DFT results

Q: What does r2SCAN give for FeRhIr [Amm2]?
A: The net magnetization is 0.00 μB per atom.

Task: estimate the r2SCAN+rVV10 result for La2CrN4 [P2_1/m].
Answer: net magnetization 0.00 μB per atom

Q: What does r2SCAN give for Ti4MoAl4 [I4/mmm]?
A: The net magnetization is 0.00 μB per atom.

Task: estimate the r2SCAN result for Ti3RuPd4 [P4/mmm].
Answer: net magnetization 0.00 μB per atom

Q: What does vdW-DF-cx give for MDH (Mg(OH)2) [Pmn2_1]?
A: The net magnetization is 0.00 μB per atom.

Task: estimate the r2SCAN+U result for orthorhombic lanthanum titanium trioxide.
Answer: net magnetization 0.00 μB per atom
As measured, LaTiO3 (phase not stated) has a saturation moment per atom of 0.0014 μB (polycrystal, 4.2 K, weak ferromagnet, approximate value).

Q: What does r2SCAN+rVV10 give for Fe3Co5 [P-4m2]?
A: The net magnetization is 2.24 μB per atom.

Q: What does r2SCAN+U give for Cs2TlMnCl6 [R-3m]?
A: The net magnetization is 0.00 μB per atom.

Q: What does PBE give for HoBi2O4Cl [P4/mmm] (remark: 4f moments left out)?
A: The net magnetization is 0.00 μB per atom.

Q: What does r2SCAN give for Sr3Ir4Ga4 [I-43m]?
A: The net magnetization is 0.00 μB per atom.

Q: What does r2SCAN+rVV10 give for neodymium sesquioxide (Nd2O3) [P-3m1] (remark: 4f moments left out)?
A: The net magnetization is 0.00 μB per atom.

Q: What does PBE give for silver(III) fluoride (AgF3) [R-3c]?
A: The net magnetization is 0.00 μB per atom.

Task: estimate the r2SCAN+rVV10 result for CsLiZnS2 [I-4m2].
Answer: net magnetization 0.00 μB per atom

Q: What does r2SCAN give for MnPtCl6 [Fm-3m]?
A: The net magnetization is 0.00 μB per atom.

Q: What does PBE give for Rb2LiAlF6 [Fm-3m]?
A: The net magnetization is 0.00 μB per atom.

Q: What does PBE give for TmCoNi3B4 [Pmn2_1] (remark: 4f moments left out)?
A: The net magnetization is 0.00 μB per atom.